Simulation summary

BiInTe (Pnma, No. 62), (010) surface, t_film = 8.9 Å | GGA-PBEsol (remark: doubtful) | WF 4.29 eV
Nb3N (Pnma), (001) surface, 8.1 Å film | GGA-PBEsol | calculated band gap 0.00 eV
Ag4Mg2Ca (I4/mmm, No. 139) | r²SCAN | average volume per atom 20.3 Å^3/atom
IrRu (I41/amd, No. 141), Au replacing Ir, sublattice concentration 1/16 | r²SCAN (remark: doubtful) | energy of substitution 1.33 eV
InRh2Ba, (10-10) thin film, around 12 Å in thickness, indices relative to the ordered structure's axes | GGA-PBEsol | calculated band gap 0.00 eV
Rh9La3B2Ge (P-3m1, No. 164), neutral B vacancy defect, relative to the pure elements, supercell of 30 atoms | HSE (remark: doubtful: it includes the strain energy of another functional's geometry) | energy of formation 2.30 eV
strontium hexafluorogermanate (R-3, No. 148), neutral Sr vacancy defect, 32-atom host supercell | mBJ | calculated maximum bandgap in the neighbourhood of the Fermi energy 8.638 eV | calculated energy gap between occupied and unoccupied states 0.000 eV
Mo5Ir4Rh (P4/mmm) | GGA-PBEsol | calculated band gap 0.00 eV
Cd2BeO3 (Cmc21, No. 36), (110) surface, t_film = 15.0 Å | GGA-PBEsol | surface energy γ 1.80 J m-2
face-centered cubic gold | MACE-MPA-0 (machine-learned potential) | Hill-averaged shear modulus G_H 19.48 GPa | Hill-averaged Young's modulus 55.76 GPa | second-order elastic constant C11 151.0 GPa | second-order elastic constant C12 127.2 GPa | second-order elastic constant C44 27.16 GPa | ν_H 0.431; vs expt.: shear modulus = 27.6 GPa (fcc, 293 K), Young's modulus = 78 GPa (293 K), C11 = 186 GPa (fcc, single crystal, 298 K), C12 = 157 GPa (fcc, single crystal, 298 K), C44 = 42 GPa (fcc, 298 K), Poisson's ratio = 0.422 (polycrystal, 291 K, worked)
Bi2Te3-type diindium tritelluride | BEEF-vdW | average DOS within approximately ±0.4 eV of the Fermi level 0.353 states/eV per atom
MnBa3Ge2O8 (P-3m1, No. 164), neutral Ba vacancy defect (23-fold site), 28-atom host supercell | LDA+U | total spin magnetic moment of the cell 8 μ_B | largest local spin magnetic moment μ_spin 4.128 μ_B
L11 AgPd (R-3m, No. 166), neutral Ag antisite on the Pd site, 32-atom host supercell | HISS | average DOS within approximately ±0.4 eV of the Fermi level 0.254 states/eV per atom
fergusonite LaNbO4 (C2/c), Se substituting for O (site 2 of 2), 1 in 16 | LDA (remark: doubtful: it includes the strain energy of another functional's geometry) | energy of substitution 4.93 eV
ordered NbW0.25Mo0.75 (P4/mmm, No. 123), Ta replacing Mo (site 1 of 2), sublattice concentration 1/12 | HSE | average DOS within approximately ±0.4 eV of the Fermi level 0.633 states/eV per atom
Al3In5P3As5 (Pm, No. 6), neutral As antisite on the P site (next to 4 In), relative to the pure elements, supercell of 32 atoms | AM05 (remark: doubtful: it includes the strain energy of another functional's geometry) | energy of formation 0.11 eV
ordered Sr0.5Ca1.5Ge (Pmc21, No. 26) | HSE | unit-cell edge length a 4.903 Å | cell length b 9.117 Å | lattice constant c 7.946 Å | ρ 3.302 g/cm³ | mean nearest-neighbor separation 3.077 Å | minimum atomic pair distance r_min 2.998 Å
Sc3Sb2S (P-3m1, No. 164) | GGA-PBEsol | average volume per atom 21.8 Å^3/atom
Sc2Sb (P4/nmm, No. 129), (101) surface, t_film = 7.3 Å | HISS+SOC (remark: doubtful) | conduction band minimum below the vacuum level 2.18 eV
KTaO3 (C2/m) | r²SCAN | unit-cell edge length a 9.613 Å | cell length b 8.470 Å | lattice constant c 7.811 Å | lattice angle β of the conventional cell 94.92 °
ordered Si0.25Ge0.75O2 (P-4, No. 81) | PET-OMAD-S (machine-learned potential) | average volume per atom 15.8 Å^3/atom
Mo5S6Se4 (Cm) | r²SCAN+D3(BJ) | directional harmonic mean hole mass ⟨1/m_h*⟩⁻¹ 0.805 mₑ
Au4In2Sb (P21/m), neutral Au vacancy (7-fold site), 28-atom cell | HSE | average DOS within approximately ±0.4 eV of the Fermi level 0.349 states/eV per atom
CaRbCsCl4 (I4mm, No. 107), (100) surface, t_film = 8.0 Å | GGA-PBEsol | surface energy γ 0.18 J m-2